non-crystalline In-Zn oxide of metal composition In:Zn = 2:1, O atom (bonded to 3 In and 1 Zn; 3.60 Å from the defect) at an O vacancy holding one H (charge +1; as H on metal; the missing O was bonded to 3 In; nearest metals In at 1.7 Å, In at 2.0 Å, In at 3.3 Å, Zn at 3.5 Å and In at 3.6 Å) by r2SCAN meta-GGA (remark: not checked against measurements; a learned potential made the glass; includes a lasting rearrangement of the glass; without the cell's charged background, about 0.2 eV higher per unit of positive charge; with the core hole its sign may differ) -> initial-state contribution to the O 1s binding energy shift from the average over O atoms in the defect-free film -0.25 eV, defect-induced initial-state shift in the O 1s binding energy of the same atom -0.22 eV
cubic Cu (space group Fm3̄m), (100) cleavage through a layer of substitutional Mo on Cu sites, Mo coverage 3.92 atoms nm⁻² or 1 per 4 primitive 1×1 cells, no net cell charge, cleavage through a 1.79 Å interlayer gap, Mo on the relaxed free surface after separation by r2SCAN meta-GGA -> Bader charge on Mo 0.50 e, shortest Mo-Cu interatomic distance 2.543 Å, z(Mo) − z(topmost host atom) 0.21 Å, local magnetic moment on Mo 2.05 μ_B
HfO2 (space group Pca21), C on O's site, on the O site with 3 Hf neighbours at a mean 2.10 Å, net spin 0 μB at charge 0 and 1 μB at charge -1, in a metastable form at charge -1 by DD-r²SCAN (remark: a lower electronic state was found; one vibration describes it poorly; the carrier changes its orbital on the way; from an extrapolated curve; such barriers missed their lab check, and real ones can be far lower) -> classical electron capture barrier at charge 0 from the configuration coordinate diagram 0.00 eV
4H-SiC (space group P6₃mc), B_Si-Cl_C, 4H polytype, charge +1, spin 1/2, on the hexagonal site of C and the quasi-cubic site of Si, about C1 symmetry, nucleus: Si with 4 C at 1.87 to 1.90 Å, 3.14 Å from the atom with the most spin by HSE06 hybrid DFT (remark: rough, as it's sensitive to the k-mesh; the isotropic part lacks core polarization) -> ²⁹Si HFC Axx (principal value of smallest magnitude) -22.3 MHz, intermediate-magnitude principal value of the ²⁹Si hyperfine tensor -22.5 MHz, largest-magnitude principal component of A(²⁹Si) -26.0 MHz
gaseous Ti(CH3)Cp2I by ωB97X-D3(BJ) -> dipole moment 4.71 D
diamond cubic Si (space group Fd-3m), interstitial Si, net spin 0 μB at charge +2 and 1 μB at charge +1 by DD-r²SCAN (remark: one charge is never the lowest (negative U); from an extrapolated curve; such values missed their lab check) -> ΔE_rel at q = +1, initial geometry q = +2 0.24 eV, dimensionless Huang–Rhys coupling constant S for the defect relaxing in charge state +1 from its charge +2 geometry 13
amorphous Al₂O₃ layer contacted on both sides by Mo(110), Al atom (bonded to 4 O at 1.75 to 1.82 Å; 3.1 Å into the amorphous Al2O3 from the electrode's outer plane) in a stack by PBEsol ΔSCF on r²SCAN geometries (remark: atoms' shifts narrowly missed their lab check; one small model of the interface; the stack has a lower, rebuilt form; the oxide's binding energies are probably too high) -> Fermi-level-referenced Al 2p binding energy (calibrated with one measured line) 75.29 eV
gaseous Cu(nacnac)(PF3), name: (N,N'-dimethyl-2,4-pentanediiminato)(trifluorophosphine)copper by ωB97X-D3(BJ) -> q_Hirshfeld(Cu) 0.34 e, Hirshfeld charge on the N,N'-dimethyl-2,4-pentanediiminato ligand -0.32 e, q_Hirshfeld(PF3) -0.02 e
Ga₂O₃ (amorphous), O atom (bonded to 3 Ga at 1.82 to 1.95 Å), defect-free, melt-quenched sample 6 by HSE06 on r²SCAN geometries (remark: such values missed their lab check; a learned potential made the glass) -> ¹⁷O C_Q 4.80 MHz
interstitial H near the interface of amorphous Al2O3 on monolayer MoS2, 0.4 Å into the monolayer MoS2 from interface 1, bonded to 1 O at charge +1, bonded to 1 S at charge -1, Fermi level at the VBM of monolayer MoS2, against H2 molecules by HSE06+D3(BJ) (remark: one site in one model; includes a wider rearrangement of the stack; not checked against measurements) -> ΔEf, charge state 0 1.36 eV
interstitial O near the interface of amorphous SiO2 on amorphous InGaZnO4, 3.7 Å into the amorphous InGaZnO4 from interface 1, bonded to 1 O at charge +2, bonded to 2 Ga + 1 In at charge -2, Fermi level at the VBM of amorphous InGaZnO4, against O2 molecules by HSE06 hybrid DFT (remark: one site in one model; the defect moves or rebonds away from this site; not checked against measurements) -> ΔEf, charge state 0 1.23 eV
single Mn adatom on uncoated InAs(110) by GGA-PBEsol (remark: the same calculation in r2SCAN+rVV10 missed its lab check on barriers; the adatom is metastable, as it's lower once it enters or rearranges the surface; it may sink or react before it hops) -> lowest hopping diffusion barrier 0.427 eV, adatom migration barrier for hopping in the second most favourable direction 1.263 eV